According to r2SCAN, Al₂IrCr₂B₂ [#65] has a main component Vzz of the EFG tensor at Cr of 1.48 ×10²¹ V/m², an EFG asymmetry parameter η at the Cr site of 0.56, a size of the Cr NMR quadrupolar coupling CQ of 5.38 MHz, a highest NQR transition frequency for Cr of 2.83 MHz, a main component Vzz of the EFG tensor at Al of -0.41 ×10²¹ V/m² and an EFG asymmetry parameter η at the Al site of 0.43.

According to r2SCAN, Zn₃Ir₂RhZr₃ [#189] has a main component Vzz of the EFG tensor at Zr of -5.40 ×10²¹ V/m², an EFG asymmetry parameter η at the Zr site of 0.82, a size of the Zr NMR quadrupolar coupling CQ of 23.0 MHz, a highest NQR transition frequency for Zr of 6.26 MHz, a main component Vzz of the EFG tensor at Rh of 4.75 ×10²¹ V/m² and an EFG asymmetry parameter η at the Rh site of 0.00.

According to r2SCAN, Li3Y3SnS8 [R-3m] has a main component Vzz of the EFG tensor at Sn of -1.34 ×10²¹ V/m² and an EFG asymmetry parameter η at the Sn site of 0.00.

At the r2SCAN level, Pd₆MoMg [#123] shows a main component Vzz of the EFG tensor at Mg of 0.29 ×10²¹ V/m², an EFG asymmetry parameter η at the Mg site of 0.00, a size of the Mg NMR quadrupolar coupling CQ of 1.39 MHz, a highest NQR transition frequency for Mg of 0.418 MHz, a main component Vzz of the EFG tensor at Mo of 1.43 ×10²¹ V/m² and an EFG asymmetry parameter η at the Mo site of 0.00.

According to r2SCAN, RbP₃O₈ [#147] has a main component Vzz of the EFG tensor at Rb of 4.11 ×10²¹ V/m², an EFG asymmetry parameter η at the Rb site of 0.00, a size of the Rb NMR quadrupolar coupling CQ of 13.3 MHz and a highest NQR transition frequency for Rb of 6.63 MHz.

At the r2SCAN+rVV10 level, UIBr₆ [#12] shows a main component Vzz of the EFG tensor at I of 180 ×10²¹ V/m², an EFG asymmetry parameter η at the I site of 0.01, a size of the I NMR quadrupolar coupling CQ of 2998 MHz and a highest NQR transition frequency for I of 900 MHz.

At the r2SCAN level, CuMg₃Ge₂ [#62] shows a main component Vzz of the EFG tensor at Cu of 5.25 ×10²¹ V/m², an EFG asymmetry parameter η at the Cu site of 0.00, a size of the Cu NMR quadrupolar coupling CQ of 27.9 MHz and a highest NQR transition frequency for Cu of 14.0 MHz.

At the r2SCAN level, Pd₆MnCr [#123] shows a main component Vzz of the EFG tensor at Cr of 0.50 ×10²¹ V/m², an EFG asymmetry parameter η at the Cr site of 0.00, a size of the Cr NMR quadrupolar coupling CQ of 1.83 MHz, a highest NQR transition frequency for Cr of 0.916 MHz, a main component Vzz of the EFG tensor at Mn of 0.07 ×10²¹ V/m² and an EFG asymmetry parameter η at the Mn site of 0.00.

At the r2SCAN level, Rh₆LaSi₃Sb [#187] shows a main component Vzz of the EFG tensor at La of -8.26 ×10²¹ V/m², an EFG asymmetry parameter η at the La site of 0.00, a size of the La NMR quadrupolar coupling CQ of 41.2 MHz, a highest NQR transition frequency for La of 8.82 MHz, a main component Vzz of the EFG tensor at Si of 2.82 ×10²¹ V/m² and an EFG asymmetry parameter η at the Si site of 0.32.

According to r2SCAN, TiRbCsO₃ [#15] has a main component Vzz of the EFG tensor at Cs of -11.5 ×10²¹ V/m², an EFG asymmetry parameter η at the Cs site of 0.03, a size of the Cs NMR quadrupolar coupling CQ of 0.952 MHz, a highest NQR transition frequency for Cs of 0.204 MHz, a main component Vzz of the EFG tensor at Rb of -6.76 ×10²¹ V/m² and an EFG asymmetry parameter η at the Rb site of 0.62.

At the r2SCAN level, Mo₂WTa₂Si₃ [#72] shows a main component Vzz of the EFG tensor at Mo of -6.05 ×10²¹ V/m², an EFG asymmetry parameter η at the Mo site of 0.89, a size of the Mo NMR quadrupolar coupling CQ of 3.22 MHz and a highest NQR transition frequency for Mo of 0.867 MHz.

According to r2SCAN+U, VSb₄O₁₂ [#1] has a main component Vzz of the EFG tensor at V of 5.15 ×10²¹ V/m², an EFG asymmetry parameter η at the V site of 0.37, a size of the V NMR quadrupolar coupling CQ of 6.48 MHz and a highest NQR transition frequency for V of 1.37 MHz.